Computed values

| Compound | Symmetry | Case | Method | Remark | Result |
|---|---|---|---|---|---|
| β-Si3N4 | - | C on the N site, on N bonded to 3 Si at 1.73 Å on average, magnetization 1 μB per cell at charge 0 and 0 μB per cell at charge -1, not the lowest-energy form at charge -1 | HISS | such values missed their lab check | reorganization energy in charge state 0, from the optimized geometry of charge state -1 0.89 eV; Huang–Rhys factor for lattice relaxation after the charge-state change -1 → 0, evaluated in charge state 0 11; ħΩ (charge 0, 0/-1 configuration coordinate) 77 meV; reorganization energy in charge state -1, from the optimized geometry of charge state 0 0.91 eV; Huang–Rhys factor for lattice relaxation after the charge-state change 0 → -1, evaluated in charge state -1 10; ħΩ (charge -1, 0/-1 configuration coordinate) 81 meV |
| cubic diamond (C) | - | substitutional Ru, total magnetic moment 0 μB for q = 0 and 1 μB for q = -1 | HISS | such values missed their lab check | reorganization energy in charge state 0, from the optimized geometry of charge state -1 0.38 eV; Huang–Rhys factor for lattice relaxation after the charge-state change -1 → 0, evaluated in charge state 0 10; ħΩ (charge 0, 0/-1 configuration coordinate) 37 meV; reorganization energy in charge state -1, from the optimized geometry of charge state 0 0.32 eV; Huang–Rhys factor for lattice relaxation after the charge-state change 0 → -1, evaluated in charge state -1 9.8; ħΩ (charge -1, 0/-1 configuration coordinate) 33 meV |
| GaN | - | N-on-Ga antisite, total magnetic moment 1 μB for q = +3 and 0 μB for q = +2 | HSE | such values missed their lab check | reorganization energy in charge state +3, from the optimized geometry of charge state +2 0.67 eV; Huang–Rhys factor for lattice relaxation after the charge-state change +2 → +3, evaluated in charge state +3 17; ħΩ (charge +3, +3/+2 configuration coordinate) 35 meV; reorganization energy in charge state +2, from the optimized geometry of charge state +3 0.71 eV; Huang–Rhys factor for lattice relaxation after the charge-state change +3 → +2, evaluated in charge state +2 17; ħΩ (charge +2, +3/+2 configuration coordinate) 36 meV |
| monoclinic HfO2 | P2_1/c | Be on the Hf site, total magnetization (μB): 0 for q = 0, 1 for q = -1, metastable minimum for q = 0 | HISS | it has rearranged away from the named sites; the same atoms are lower as another defect; a lower electronic state was found; one charge is never the lowest (negative U); such values missed their lab check | reorganization energy in charge state 0, from the optimized geometry of charge state -1 3.00 eV; Huang–Rhys factor for lattice relaxation after the charge-state change -1 → 0, evaluated in charge state 0 54; ħΩ (charge 0, 0/-1 configuration coordinate) 54 meV; ħΩ (charge -1, 0/-1 configuration coordinate) 30 meV |
| beta-Ga2O3 | - | O vacancy, on O bonded to 4 Ga at 2.01 Å on average, magnetization 0 μB per cell at charge +2 and 1 μB per cell at charge +1, not the lowest-energy form at charge +1 | r²SCAN | one charge is never the lowest (negative U); such values missed their lab check | reorganization energy in charge state +2, from the optimized geometry of charge state +1 0.85 eV; Huang–Rhys factor for lattice relaxation after the charge-state change +1 → +2, evaluated in charge state +2 24; ħΩ (charge +2, +2/+1 configuration coordinate) 27 meV; ħΩ (charge +1, +2/+1 configuration coordinate) 18 meV |
| α-quartz SiO2 | P3221 | interstitial F next to interstitial H, net spin 1 μB at charge -1 and 0 μB at charge -2 | HISS | one charge is never the lowest (negative U); the pair isn't bound at some charges; such values missed their lab check | reorganization energy in charge state -1, from the optimized geometry of charge state -2 2.27 eV; Huang–Rhys factor for lattice relaxation after the charge-state change -2 → -1, evaluated in charge state -1 71; ħΩ (charge -1, -1/-2 configuration coordinate) 28 meV; reorganization energy in charge state -2, from the optimized geometry of charge state -1 2.71 eV; Huang–Rhys factor for lattice relaxation after the charge-state change -1 → -2, evaluated in charge state -2 47; ħΩ (charge -2, -1/-2 configuration coordinate) 53 meV |
| alpha-Al2O3 | - | Ca on the Al site, total magnetic moment 2 μB for q = +1 and 1 μB for q = 0 | HISS | such values missed their lab check | reorganization energy in charge state +1, from the optimized geometry of charge state 0 1.39 eV; Huang–Rhys factor for lattice relaxation after the charge-state change 0 → +1, evaluated in charge state +1 21; ħΩ (charge +1, +1/0 configuration coordinate) 57 meV; reorganization energy in charge state 0, from the optimized geometry of charge state +1 1.90 eV; Huang–Rhys factor for lattice relaxation after the charge-state change +1 → 0, evaluated in charge state 0 27; ħΩ (charge 0, +1/0 configuration coordinate) 66 meV |
| 3C-SiC | F-43m | Ni on Si's site, net spin 1 μB at charge +1 and 2 μB at charge 0 | r²SCAN | such values missed their lab check | reorganization energy in charge state +1, from the optimized geometry of charge state 0 0.22 eV; reorganization energy in charge state 0, from the optimized geometry of charge state +1 0.24 eV |
| Si | - | single vacancy, total magnetic moment 1 μB for q = +1 and 0 μB for q = 0 | r²SCAN | the spin is unsure; a lower electronic state was found; may be wrong, to judge by measurements; from an extrapolated curve; such values missed their lab check | reorganization energy in charge state +1, from the optimized geometry of charge state 0 0.26 eV; Huang–Rhys factor for lattice relaxation after the charge-state change 0 → +1, evaluated in charge state +1 21 |
| zinc-blende ZnSe | F-43m | Ni on Zn's site, net spin 2 μB at charge 0 and 1 μB at charge -1 | DD-r2SCAN | such values missed their lab check | reorganization energy in charge state 0, from the optimized geometry of charge state -1 0.21 eV; Huang–Rhys factor for lattice relaxation after the charge-state change -1 → 0, evaluated in charge state 0 12; ħΩ (charge 0, 0/-1 configuration coordinate) 16 meV; reorganization energy in charge state -1, from the optimized geometry of charge state 0 0.21 eV; Huang–Rhys factor for lattice relaxation after the charge-state change 0 → -1, evaluated in charge state -1 11; ħΩ (charge -1, 0/-1 configuration coordinate) 16 meV |
| 2H-WS2 | P6_3/mmc | interstitial Fe atom | DD-RSH-CAM | a lower state may be missing; unreliable, as a larger cell changes the relaxation energy greatly; this method missed its lab check on levels | dFC (hole capture, initial charge state +1) 0.57 eV |
| zinc-blende GaAs | F-43m | Mn on Ga's site, net spin 4 μB at charge 0 and 5 μB at charge -1 | HSE | depends on the cell's size; such values missed their lab check | reorganization energy in charge state 0, from the optimized geometry of charge state -1 0.04 eV; Huang–Rhys factor for lattice relaxation after the charge-state change -1 → 0, evaluated in charge state 0 2.2; ħΩ (charge 0, 0/-1 configuration coordinate) 14 meV; reorganization energy in charge state -1, from the optimized geometry of charge state 0 0.05 eV; Huang–Rhys factor for lattice relaxation after the charge-state change 0 → -1, evaluated in charge state -1 2.5; ħΩ (charge -1, 0/-1 configuration coordinate) 16 meV |